First-principles data

crystal & case & theory & remark & result \\
\hline
Hf0.9Si0.1O1.45N0.36 deposited on Si & - & dielectric-dependent PBE0 & a learned potential made the glass; this method failed its lab check & calculated gate dielectric bandgap 4.941 eV \\
P4/mmm TiAl(101) on C2/c Bi2Se3O10(110) & - & r2SCAN+rVV10 & - & shortest interatomic distance across the interface 1.75 Å; potential step due to the interface dipole -0.50 eV \\
Sb2AsS2(20-1) (C2/m) covered by InP(100) (F-43m) & - & r2SCAN+rVV10 & - & work of interfacial separation 0.67 J/m2; shortest interatomic distance across the interface 2.55 Å; potential step due to the interface dipole 0.22 eV \\
Pmc21 InGaN2(110) [wurtzite (10-10)] on Pnma TaVO5(100) & - & r2SCAN+rVV10 with HSE06 band edges & - & valence band offset E_v(InGaN2) − E_v(TaVO5) 2.66 eV; conduction band offset E_c(InGaN2) − E_c(TaVO5) 0.76 eV \\
SrBr2(001) (P4/n) covered by Pt(100) (Fm-3m) & - & r2SCAN+rVV10 & - & shortest interatomic distance across the interface 2.44 Å; potential step due to the interface dipole 0.98 eV \\
Ti5Si3(0001)/Si(111) interface with Pt substituted for Ti & 1.95×10¹⁴ atoms/cm² & DFT-r2SCAN & another sort of site lies lower; the contact is strongly strained; a lone dopant may differ; an idealized interface; this method failed its lab check & E_seg (relative to bulk Ti5Si3) -1.15 eV \\
Ge impurity on the Ga site at the Pt(001)/GaAs(001) interface & 1.56×10¹⁴ atoms/cm² & DFT-r2SCAN & an idealized interface; this method failed its lab check on Si and Ge & electron barrier change due to interface doping, Φ_Bn(doped) − Φ_Bn(clean) 0.01 eV \\
P4mm PbTiO3(100) on F-43m GaSb(110) & - & r2SCAN+rVV10 with HSE06 band edges & - & valence band offset E_v(PbTiO3) − E_v(GaSb) -1.96 eV; conduction band offset E_c(PbTiO3) − E_c(GaSb) 0.29 eV \\
CdS(0001)–ZrZn interface & - & r2SCAN with HSE06 band edges & this method failed its lab check & Schottky barrier Φ_n -0.21 eV; Schottky barrier Φ_p 2.38 eV \\
LaNbO4(110) (C2/c) deposited on TiNb3O6(11-20) (R-3) & - & r2SCAN+rVV10 with HSE06 band edges & - & valence band offset E_v(LaNbO4) − E_v(TiNb3O6) -1.81 eV; conduction band offset E_c(LaNbO4) − E_c(TiNb3O6) 2.10 eV \\
P-4m2 InGaP2(100) [zincblende (110)] on I4/mmm Li2CN2(101) & - & r2SCAN+rVV10 & - & work of interfacial separation 0.41 J/m2; shortest interatomic distance across the interface 2.39 Å; potential step due to the interface dipole 1.46 eV \\
AlP(100) (F-43m) deposited on SrBi2Ta2O9(100) (Cmc21) & - & r2SCAN+rVV10 with HSE06 band edges & - & valence band offset E_v(AlP) − E_v(SrBi2Ta2O9) 2.08 eV; conduction band offset E_c(AlP) − E_c(SrBi2Ta2O9) 0.61 eV \\
InN(10-10) (P63mc) covered by InGaN2(100) (Pmc21) [wurtzite (11-20)] & - & r2SCAN+rVV10 & - & work of interfacial separation 1.68 J/m2; shortest interatomic distance across the interface 2.16 Å; potential step due to the interface dipole -0.30 eV \\
SrMg2Bi2(0001) (P-3m1) covered by MoO2(010) (P21/c) & - & r2SCAN+rVV10 & this method failed a lab check: work of separation & work of interfacial separation 0.99 J/m2 \\
Fm-3m Au(110) on P4mm PbTiO3(100) & - & r2SCAN+rVV10 & this method failed a lab check: work of separation & work of interfacial separation 0.98 J/m2 \\
RbLaO2(10-14) (R-3m) covered by TiAlN2(001) (P4/mmm) [rock salt (100)] & - & r2SCAN+rVV10 & this method failed a lab check: work of separation & work of interfacial separation 1.18 J/m2 \\